First-principles data

An ordered monolayer of the thiol C12H26S (R-SH → RS* + H*, R = dodecyl, H* on a surface anion) on bare RuO2(110) (3.4 molecules per nm², 2 per cell) was studied in rev-vdW-DF2 (remark: not checked against measurements; r2SCAN+rVV10's magnetism here may be an artefact), where its Φ$_{bare}$ equals 5.68 eV.